partially Br-substituted Ge(100)-(2×1):H (one H per dimer atom, 0.8 H nm⁻² exchanged for Br), cell area 1.28 nm² by HSE06//r2SCAN+rVV10 (remark: r2SCAN+rVV10 missed its lab check on level shifts) -> valence band maximum of the slab's upper half relative to vacuum -5.39 eV, vacuum-referenced CBM projected on the upper half of the slab -3.64 eV
β-Si₃N₄(0001) with NH₂ and NH coverages of 6.0 and 6.0 nm⁻², band of the bend of CH bonded to two C (the 3rd highest in wavenumber of 9 such; 2 modes per cell) at the reacting site after the step N-H* + SiPh(OMe)3 → N-SiPh(OMe)2* + MeOH, simulation cell of 1.5 nm² by r2SCAN+rVV10 (remark: such values missed their lab check in r2SCAN+rVV10; the product may have lower forms) -> harmonic vibrational frequency of the band's lowest mode 1178 1/cm, highest harmonic frequency in the band 1207 1/cm